Simulation summary

According to r2SCAN, Na3U2NpN6 (space group C2/m, monoclinic) has a Np 5f electron count per atom (filled states) of 3.8, a DOS-weighted average of E − EF over occupied Np 5f states of -1.45 eV, a N 2p electron count per atom (filled states) of 3.8 and a DOS-weighted average of E − EF over occupied N 2p states of -3.08 eV.

At the r2SCAN level, V4Mo2Ge3C3 (space group C2/c, monoclinic) shows a Ge 4p electron count per atom (filled states) of 2.8, a DOS-weighted average of E − EF over occupied Ge 4p states of -3.85 eV, a C 2p electron count per atom (filled states) of 3.2 and a DOS-weighted average of E − EF over occupied C 2p states of -5.01 eV.

At the r2SCAN level, Sc9MgIn2 (space group P4/mmm, tetragonal) shows a Sc 3d electron count per atom (filled states) of 1.9, a DOS-weighted average of E − EF over occupied Sc 3d states of -0.93 eV, an In 5s electron count per atom (filled states) of 1.3, a DOS-weighted average of E − EF over occupied In 5s states of -5.83 eV, an In 5p electron count per atom (filled states) of 3.0 and a DOS-weighted average of E − EF over occupied In 5p states of -1.88 eV.

At the r2SCAN level, Sr3ReO6 (space group P21/c) shows a Re 5d electron count per atom (filled states) of 4.0, a DOS-weighted average of E − EF over occupied Re 5d states of -6.28 eV, an O 2p electron count per atom (filled states) of 5.1 and a DOS-weighted average of E − EF over occupied O 2p states of -4.31 eV.

At the r2SCAN level, cesium hexafluoroosmate(V) (space group R-3m, rhombohedral) shows a Cs 5p electron count per atom (filled states) of 6.0, a centre of gravity of the occupied Cs 5p states with respect to the top of the valence band of -5.47 eV, an Os 5d electron count per atom (filled states) of 5.0, a centre of gravity of the occupied Os 5d states with respect to the top of the valence band of -4.25 eV, a F 2p electron count per atom (filled states) of 5.5 and a centre of gravity of the occupied F 2p states with respect to the top of the valence band of -3.83 eV.

At the r2SCAN level, Sc3Cu3Bi4 (space group I-43d) shows a Bi 6p electron count per atom (filled states) of 3.9 and a centre of gravity of the occupied Bi 6p states with respect to the top of the valence band of -2.99 eV.

According to r2SCAN, MnZnSn4 (space group I4/mcm, tetragonal) has a Mn 3d electron count per atom (filled states) of 5.7, a DOS-weighted average of E − EF over occupied Mn 3d states of -2.84 eV, a Zn 3d electron count per atom (filled states) of 10, a DOS-weighted average of E − EF over occupied Zn 3d states of -7.64 eV, a Sn 5s electron count per atom (filled states) of 1.6 and a DOS-weighted average of E − EF over occupied Sn 5s states of -6.97 eV.

At the r2SCAN level, PtCu2AuZn4 (space group Pmm2) shows a Pt 5d electron count per atom (filled states) of 9.4, a DOS-weighted average of E − EF over occupied Pt 5d states of -3.64 eV, a Cu 3d electron count per atom (filled states) of 9.8, a DOS-weighted average of E − EF over occupied Cu 3d states of -3.13 eV, an Au 5d electron count per atom (filled states) of 9.8 and a DOS-weighted average of E − EF over occupied Au 5d states of -5.53 eV.

According to r2SCAN, Hf5AlPb2 (space group I4/mcm, tetragonal) has a Hf 5d electron count per atom (filled states) of 3.1, a DOS-weighted average of E − EF over occupied Hf 5d states of -1.62 eV, an Al 3p electron count per atom (filled states) of 2.4, a DOS-weighted average of E − EF over occupied Al 3p states of -2.58 eV, a Pb 6s electron count per atom (filled states) of 1.4 and a DOS-weighted average of E − EF over occupied Pb 6s states of -9.56 eV.

According to r2SCAN, AgAuIn (space group I4mm, tetragonal) has an In 5p electron count per atom (filled states) of 2.3 and a DOS-weighted average of E − EF over occupied In 5p states of -3.72 eV.

At the r2SCAN level, ScHf4TaGe4 (space group P4/m, tetragonal) shows a Ge 4s electron count per atom (filled states) of 1.3, a DOS-weighted average of E − EF over occupied Ge 4s states of -9.44 eV, a Ge 4p electron count per atom (filled states) of 3.0 and a DOS-weighted average of E − EF over occupied Ge 4p states of -3.42 eV.

According to r2SCAN, Hf2WO4(PO4)2 (space group Pbcn) has a Hf 5d electron count per atom (filled states) of 1.7, a centre of gravity of the occupied Hf 5d states with respect to the top of the valence band of -3.70 eV, a W 5d electron count per atom (filled states) of 3.1, a centre of gravity of the occupied W 5d states with respect to the top of the valence band of -4.14 eV, a P 3p electron count per atom (filled states) of 1.0 and a centre of gravity of the occupied P 3p states with respect to the top of the valence band of -4.93 eV.

At the r2SCAN level, YNiRuGa2 (space group I-4m2, tetragonal) shows an Y 4d electron count per atom (filled states) of 1.9, a DOS-weighted average of E − EF over occupied Y 4d states of -2.54 eV, a Ni 3d electron count per atom (filled states) of 8.8, a DOS-weighted average of E − EF over occupied Ni 3d states of -1.82 eV, a Ru 4d electron count per atom (filled states) of 7.5 and a DOS-weighted average of E − EF over occupied Ru 4d states of -2.12 eV.

According to r²SCAN+U, SrCaNi(PO4)2 (space group P-1, triclinic) has a Ni 3d electron count per atom (filled states) of 8.2, a centre of gravity of the occupied Ni 3d states with respect to the top of the valence band of -2.62 eV, a P 3p electron count per atom (filled states) of 1.0, a centre of gravity of the occupied P 3p states with respect to the top of the valence band of -5.02 eV, an O 2p electron count per atom (filled states) of 5.1 and a centre of gravity of the occupied O 2p states with respect to the top of the valence band of -2.77 eV.

According to r²SCAN+rVV10, Ho6RhBi2 (space group P-62m) has a Ho 5d electron count per atom (filled states) of 2.1, a DOS-weighted average of E − EF over occupied Ho 5d states of -1.88 eV, a Rh 4d electron count per atom (filled states) of 8.3, a DOS-weighted average of E − EF over occupied Rh 4d states of -2.72 eV, a Bi 6s electron count per atom (filled states) of 1.6 and a DOS-weighted average of E − EF over occupied Bi 6s states of -11.46 eV.

According to r²SCAN+rVV10, RbNpCl2F6 (space group Immm) has a Rb 4p electron count per atom (filled states) of 6.0, a centre of gravity of the occupied Rb 4p states with respect to the top of the valence band of -8.96 eV, a Np 6d electron count per atom (filled states) of 1.3, a centre of gravity of the occupied Np 6d states with respect to the top of the valence band of -4.80 eV, a Np 5f electron count per atom (filled states) of 3.5 and a centre of gravity of the occupied Np 5f states with respect to the top of the valence band of -2.04 eV.